Calculated properties

the reactant complex of the gas-phase abstraction Sc(MeCp)3 + OH → Sc(cyclo[C(CH2)CHCHCHCH])(MeCp)2 + H2O, doublet by PBE0-D3(BJ)//ωB97X-D3(BJ) (remark: not checked against measurements) -> H_rel (298 K, separated reactants as zero) -233.7 kJ mol⁻¹
intermediate formed when HfH₂(CH₃O)₂ undergoes gas-phase ligand exchange with BH₃ to yield HfH₃(CH₃O) and BH₂OCH₃, singlet, with both the reactant and the product bonds by PBE0-D3(BJ)//ωB97X-D3(BJ) (remark: not checked against measurements) -> H_rel (298 K, separated reactants as zero) -129.1 kJ mol⁻¹
reactant complex (RC) for the ligand-exchange reaction Co(CH₂CHCH₂)(CO)₃ + AlH(CH₃)₂ → CoH(CO)₃ + Al(CH₂CHCH₂)(CH₃)₂ in the gas phase, singlet spin state by ωB97M-V//ωB97X-D3(BJ) (remark: not checked against measurements) -> H_rel (298 K, separated reactants as zero) -35.6 kJ mol⁻¹
reactant complex of the gas-phase abstraction Ru(cod)(CO)3 + Cl → Ru(cyclo[CH2CH2CHCHCH2CHCHCH])(CO)3 + HCl, doublet; cod: 1,5-cyclooctadiene by ωB97M-V//ωB97X-D3(BJ) (remark: not checked against measurements) -> H_rel (298 K, separated reactants as zero) -169.4 kJ mol⁻¹
pre-reactive complex in the gas-phase reaction of NbCl₅ with CH₃C(O)OH forming Nb(CH₃C(O)O)Cl₄ and HCl, singlet spin state by PBE0-D3(BJ)//ωB97X-D3(BJ) (remark: not checked against measurements) -> H_rel (298 K, separated reactants as zero) -85.0 kJ mol⁻¹
reactant complex of the gas-phase protolysis Pt(CH3)2(cod) + H2O2 → Pt(CH3)(OOH)(cod) + CH4, singlet; cod: 1,5-cyclooctadiene by PBE0-D3(BJ)//ωB97X-D3(BJ) (remark: not checked against measurements) -> H_rel (298 K, separated reactants as zero) -30.3 kJ mol⁻¹
the reactant complex of the gas-phase oxidative addition Rh(MeCp) + HBr → RhH(MeCp)Br, triplet by PBE0-D3(BJ)//ωB97X-D3(BJ) (remark: not checked against measurements) -> H_rel (298 K, separated reactants as zero) -64.2 kJ mol⁻¹
intermediate formed when IrCl₃ undergoes gas-phase ligand exchange with AlI₃ to yield IrCl₂I and AlClI₂, triplet, both the breaking and the forming bonds present by r2SCAN-D4//ωB97X-D3(BJ) (remark: not checked against measurements; strong spin-orbit coupling is left out) -> H_rel (298 K, separated reactants as zero) -176.0 kJ mol⁻¹